DFT results

1. chalcopyrite zinc silicon nitride: PET-MAD-S 1.6+D3(BJ) (machine-learned potential) VRH shear modulus G 121.8 GPa, Hill-averaged Young's modulus 306.2 GPa, C11 315.6 GPa, C12 151.0 GPa, C13 165.2 GPa, C33 293.6 GPa
2. MgHg2ZnTe4 (P3m1): PET-OMat-S+D3(BJ) (machine-learned potential) VRH shear modulus G 12.64 GPa, Hill-averaged Young's modulus 34.33 GPa, C11 56.54 GPa, C12 33.45 GPa, C13 28.09 GPa, C33 69.51 GPa
3. Cs4H4TeS3 (Cm): r²SCAN VRH shear modulus G 5.17 GPa, Hill-averaged Young's modulus 13.63 GPa, ν_VRH 0.319, longitudinal acoustic velocity (polycrystalline average) 2.351 km/s, transverse sound velocity vt of the polycrystalline aggregate 1.212 km/s
4. K2Zn2AsSb (P-6m2): PET-OMat-S (machine-learned potential) VRH shear modulus G 19.30 GPa, Hill-averaged Young's modulus 46.64 GPa, C11 82.61 GPa, C12 21.33 GPa, C13 6.28 GPa, C33 34.15 GPa
5. AlBNP (Pmc21): PET-OMAD-S (machine-learned potential) VRH shear modulus G 81.19 GPa, Hill-averaged Young's modulus 208.2 GPa, ν_VRH 0.282, longitudinal acoustic velocity (polycrystalline average) 9.464 km/s, transverse sound velocity vt of the polycrystalline aggregate 5.211 km/s, ΘD (elastic) 766.2 K
6. NbWPt2 (Pmmm): SevenNet-0 (machine-learned potential) VRH shear modulus G 41.80 GPa, Hill-averaged Young's modulus 118.9 GPa, ν_VRH 0.422, longitudinal acoustic velocity (polycrystalline average) 4.217 km/s, transverse sound velocity vt of the polycrystalline aggregate 1.550 km/s, ΘD (elastic) 208.3 K
7. Cs2SrRuO6 (Fm-3m): LDA VRH shear modulus G 44.09 GPa, Hill-averaged Young's modulus 113.6 GPa, C11 178.7 GPa, C12 44.60 GPa, C44 33.10 GPa
8. HfZrTiN2 (R3m): PET-OMAD-S (machine-learned potential) VRH shear modulus G 101.5 GPa, Hill-averaged Young's modulus 259.1 GPa, C11 354.1 GPa, C12 98.50 GPa, C13 124.6 GPa, C33 335.3 GPa